DFT results

At the GGA-PBEsol level, CrFeRhGe (F-43m) (remark: doubtful: the cell is unstable against strain in DFT) shows an elastic constant C11 of 194.6 GPa, an elastic constant C12 of 252.7 GPa and an elastic constant C44 of 112.4 GPa.
According to GGA-PBEsol, HgSSnTe (P2/m) has a formation energy of -0.19 eV per atom.
According to PBEsol+U, Ba2FeO6Pb (Fm-3m) (at 12 GPa) (remark: not the ground state) has a magnetic moment of 0.40 μB per atom.
At the WC level, Al2As3In3Sb2 (Imm2) (remark: doubtful: it includes the strain energy of another functional's geometry) shows a formation energy of -0.20 eV per atom.
At the r2SCAN meta-GGA level, BaSr2Ti3O9 (P-3m1) (+2.4% uniaxial strain along [11-20]) shows a volume of 12.4 Å³ per atom.
At the DFT-LDA level, AlCr (Fd-3m) (+3% biaxial strain in the (110) plane) shows a calculated smallest direct gap of 0.524 eV.
At the OFR2 level, Cr5Ir (P4/mmm) (+3% biaxial strain in the (001) plane) (remark: doubtful) shows a density of states within about 0.2 eV of the Fermi level of 0.703 states/eV per atom, a spin polarisation near the Fermi level of 55.47 % and a largest spin moment on one atom of 1.701 μB.
At the SCAN+rVV10 level, C7H9NO2S (P1) (at 2 GPa) shows a calculated band gap of 4.19 eV.
At the HSE06 hybrid DFT level, PbCdSe2 (C2/m) shows a calculated smallest direct gap of 1.731 eV.
At the HSE06 hybrid DFT level, BiInPd4Sb2 (P1) (remark: doubtful: it includes the strain energy of another functional's geometry) shows an energy relative to the Imm2 order of -10.16 meV/atom.
According to GGA-PBEsol, O4TiV (Pmc21) has a volume of 10.9 Å³ per atom.
At the r2SCAN meta-GGA level, In5N4P (R3m) (+1% uniaxial strain along [11-20]) shows a mean transverse strain of -0.327 %.
According to GGA-PBEsol, rhenium triboride (R-3m) (+3% biaxial strain in the (0001) plane, other dimensions held) has a density of states within about 0.2 eV of the Fermi level of 0.368 states/eV per atom, an energy relative to the unstrained cell of 32.87 meV/atom and a mean in-plane stress, positive in tension of 18.29 GPa.
Measurements on unstrained HfGe2 (Cmcm) find a band gap of 0 eV (a metal, no gap). At the rMS-RPBEl level, ZrSi2-type hafnium digermanide (+3% uniaxial strain along [100]) shows a calculated band gap of 0.00 eV.
According to DFT-LDA, sulfur trioxide (Cmcm) (remark: doubtful: it relaxed to a cell whose proportions differ from the given one's by over 8%) has a calculated smallest direct gap of 3.122 eV.
At the SevenNet-l3i5 (machine-learned potential) level, Fe6Ge6U (P6/mmm) shows a bulk modulus of 148 GPa.